Computed values

Compound & Space group & Case & Functional & Remark & Result \\
\hline
UIrAl & #189 & (10$\bar{1}$0) facet, 17.7 Å slab & GGA-PBEsol & - & density of states within about 0.2 eV of the Fermi level 1.787 states/eV per atom; spin polarisation near the Fermi level 54.19 %; largest spin moment on one atom 1.923 μB \\
LiRaAgAs2 & I-4m2 & (100) surface, 9.2 Å film & GGA-PBEsol & - & density of states within about 0.2 eV of the Fermi level 0.155 states/eV per atom \\
PdCu$_{4}$Zn$_{5}$ & #123 & (110) facet, 8.3 Å slab & GGA-PBEsol & doubtful & density of states within about 0.2 eV of the Fermi level 0.412 states/eV per atom \\
Sr5Ga2 & C2/c & (001) surface, 8.1 Å film & r²SCAN & - & density of states within about 0.2 eV of the Fermi level 1.090 states/eV per atom \\
Ag$_{4}$Al$_{3}$ & #160 & - & r²SCAN+D3(BJ) & doubtful & density of states within about 0.2 eV of the Fermi level 0.291 states/eV per atom \\
La3NTeSe & P21/m & (010) surface, 4.2 Å film & GGA-PBEsol & - & density of states within about 0.2 eV of the Fermi level 0.864 states/eV per atom \\
IrNiO4 & - & (010) film, about 12 Å thick ({110} on the underlying tetragonal axes), with N for the outermost O & HSE & - & density of states within about 0.2 eV of the Fermi level 0.118 states/eV per atom; spin polarisation near the Fermi level 26.41 %; largest spin moment on one atom 1.567 μB \\
NbCu2 & I4/mmm & (101) surface, 10.5 Å film & optB86b-vdW & - & density of states within about 0.2 eV of the Fermi level 0.666 states/eV per atom \\
LaNiCuGa & #160 & (11$\bar{2}$0) facet, 10.5 Å slab & MS-B86bl & - & density of states within about 0.2 eV of the Fermi level 0.796 states/eV per atom \\
FeAlGe & P4/nmm & (001) surface, 16.4 Å film & rev-vdW-DF2 & - & density of states within about 0.2 eV of the Fermi level 0.543 states/eV per atom \\
SrMg$_{2}$Zn$_{2}$ & #139 & (100) facet, 11.0 Å slab & HSEsol & - & density of states within about 0.2 eV of the Fermi level 0.490 states/eV per atom \\
Nb$_{2}$AuC & #160 & - & GGA-PBEsol & - & density of states within about 0.2 eV of the Fermi level 0.667 states/eV per atom; mean Fermi velocity 3.911 10⁵ m/s; shear modulus (Hill average) 72.31 GPa; Young's modulus (Hill average) 194.6 GPa; elastic constant C11 308.0 GPa; elastic constant C12 139.4 GPa \\